Calculations on rhombohedral La2Th3N4 (R-3m, rhombohedral) with DFT (r2SCAN) yield a ρ of 9.35 g cm⁻³, an E_hull (compound itself excluded from the hull) of 35 meV/atom, an energy of cohesion of 6.47 eV atom⁻¹ and a Fermi-level density of states of 0.55 per eV per atom. Calculations on TiPt2H (I-4m2) with DFT (r2SCAN) yield a ρ of 14.50 g cm⁻³, an energy of cohesion of 5.13 eV atom⁻¹ and a Fermi-level density of states of 0.521 per eV per atom. With DFT (r2SCAN), we obtain for Rb2SiF6 (Fm-3m) a ρ of 3.51 g cm⁻³, an E_hull (compound itself excluded from the hull) of -85 meV/atom and an energy of cohesion of 4.69 eV atom⁻¹. In experiments on Rb2SiF6 (Fm-3m), the density is 3.332 g/cm³ (293 K). With DFT (r2SCAN), we obtain for orthorhombic Cd2BeTe3 (Imm2, orthorhombic) a ρ of 5.59 g cm⁻³, an E_hull (compound itself excluded from the hull) of 32 meV/atom and an energy of cohesion of 2.63 eV atom⁻¹. With DFT (r2SCAN), we obtain for tetragonal Rh8PtAu (P4/mmm, tetragonal) a ρ of 14.15 g cm⁻³, an E_hull (compound itself excluded from the hull) of 50 meV/atom, an energy of cohesion of 5.20 eV atom⁻¹ and a Fermi-level density of states of 1.37 per eV per atom. With DFT-PBE, we obtain for cubic Ba2Ir (Fm-3m, cubic) a ρ of 7.36 g cm⁻³, an E_hull (compound itself excluded from the hull) of -63 meV/atom, an energy of cohesion of 3.83 eV atom⁻¹ and a Fermi-level density of states of 0.84 per eV per atom. Calculations on RbPbF3 (R3c) with DFT (LDA) yield a ρ of 6.12 g cm⁻³. Calculations on triclinic K8Nb2O9 (P-1, triclinic) with DFT (r2SCAN) yield a ρ of 2.80 g cm⁻³, an E_hull (compound itself excluded from the hull) of 15 meV/atom and an energy of cohesion of 4.58 eV atom⁻¹. Calculations on cubic BaLu2O4 (Fd-3m, cubic) with DFT (LDA) yield a ρ of 8.19 g cm⁻³. Calculations on tetragonal La3Zr2N6 (I4/mmm, tetragonal) with DFT (r2SCAN) yield a ρ of 6.34 g cm⁻³, an E_hull (compound itself excluded from the hull) of 93 meV/atom, an energy of cohesion of 6.26 eV atom⁻¹ and a Fermi-level density of states of 0.26 per eV per atom. Calculations on rhombohedral KCu4Ge2 (R-3m, rhombohedral) with DFT (r2SCAN) yield a ρ of 5.77 g cm⁻³, an E_hull (compound itself excluded from the hull) of 70 meV/atom, an energy of cohesion of 3.48 eV atom⁻¹ and a Fermi-level density of states of 0.43 per eV per atom. With DFT (r2SCAN), we obtain for hexagonal Pt5Sn (P-62m, hexagonal) a ρ of 18.93 g cm⁻³, an E_hull (compound itself excluded from the hull) of 64 meV/atom, an energy of cohesion of 5.48 eV atom⁻¹ and a Fermi-level density of states of 0.71 per eV per atom. With DFT (r2SCAN), we obtain for NdNiSn2 (Cmcm) a ρ of 8.01 g cm⁻³, an E_hull (compound itself excluded from the hull) of -9 meV/atom and a Fermi-level density of states of 0.43 per eV per atom. Calculations on rhombohedral Th2CN (R-3m, rhombohedral) with DFT-PBE yield a ρ of 11.06 g cm⁻³, an E_hull (compound itself excluded from the hull) of -17 meV/atom, an energy of cohesion of 7.36 eV atom⁻¹ and a Fermi-level density of states of 0.34 per eV per atom. With r²SCAN+rVV10, we obtain for GdSBr (Pmmn) a ρ of 5.02 g cm⁻³, an E_hull (compound itself excluded from the hull) of 27 meV/atom and an energy of cohesion of 5.20 eV atom⁻¹. As measured, GdSBr (monoclinic, P21/c) has a density of 5.62 g/cm³ (X-ray density). With r²SCAN+rVV10, we obtain for cubic La2IrAu (Fm-3m, cubic) a ρ of 11.37 g cm⁻³, an E_hull (compound itself excluded from the hull) of 71 meV/atom, an energy of cohesion of 5.70 eV atom⁻¹ and a Fermi-level density of states of 0.67 per eV per atom. With DFT (r2SCAN), we obtain for trigonal Na2ZrAs2 (P-3m1, trigonal) a ρ of 4.16 g cm⁻³, an E_hull (compound itself excluded from the hull) of 95 meV/atom and an energy of cohesion of 3.50 eV atom⁻¹. With DFT (r2SCAN), we obtain for A-type lanthanum oxide a ρ of 6.59 g cm⁻³, an E_hull (compound itself excluded from the hull) of -448 meV/atom and an energy of cohesion of 6.95 eV atom⁻¹. As measured, it has a density of 6.58 g/cm³ and a cohesive energy of 7.0141 eV per atom (0 K). Calculations on Ir2Sb (Fd-3m) with DFT-PBE yield a ρ of 15.46 g cm⁻³, an E_hull (compound itself excluded from the hull) of 623 meV/atom, an energy of cohesion of 5.34 eV atom⁻¹ and a Fermi-level density of states of 1.02 per eV per atom. With DFT (r2SCAN), we obtain for Zr3N4 (C2/m) a ρ of 5.75 g cm⁻³, an E_hull (compound itself excluded from the hull) of 14 meV/atom and an energy of cohesion of 6.97 eV atom⁻¹. Measurements on Zr3N4 (cubic (c-Zr3N4), I-43d) find a density of 7.15 g/cm³. Calculations on Ruddlesden–Popper NaYTiO4 (P-421m, tetragonal) with r²SCAN+rVV10 yield a ρ of 4.29 g cm⁻³, an E_hull (compound itself excluded from the hull) of 13 meV/atom and an energy of cohesion of 6.43 eV atom⁻¹. Calculations on hexagonal nickel antimonide with DFT (r2SCAN) yield a ρ of 8.75 g cm⁻³, an energy of cohesion of 3.85 eV atom⁻¹ and a Fermi-level density of states of 0.43 per eV per atom. As measured, it has a density of 8.639 g/cm³ (breithauptite, niccolite type, 298 K, X-ray diffraction). With DFT (r2SCAN), we obtain for Ag2RhO2 (P-3m1) a ρ of 8.42 g cm⁻³, an E_hull (compound itself excluded from the hull) of 15 meV/atom, an energy of cohesion of 3.92 eV atom⁻¹ and a Fermi-level density of states of 0.41 per eV per atom. With DFT (r2SCAN), we obtain for tetragonal HfPd2Zn (I4/mmm, tetragonal) a ρ of 12.03 g cm⁻³, an energy of cohesion of 4.71 eV atom⁻¹ and a Fermi-level density of states of 0.272 per eV per atom.